DFT results

## C2 Ge3 Si3 [P3m1], Ge-site Sn (next to 1 Ge and 3 Si), 1 in 12
PBE+D3 results
remark: doubtful: it includes the strain energy of another functional's geometry
substitution energy: 1.31 eV

## Sr1 Te1, (110) film, about 9 Å thick, with Pb for the outermost Sr
HSE results
computed smallest direct gap: 1.428 eV

## S1 Ta3 Te5, sheet
GGA-PBE results
remark: doubtful: it includes the strain energy of another functional's geometry
energy of mixing from TaS2 and TaTe2 as such sheets: 8.881 meV/atom

## In2 N5 Sc3 [C2/m]
PW91 results
computed widest gap near the Fermi level: 1.187 eV
computed gap between filled and empty levels: 1.187 eV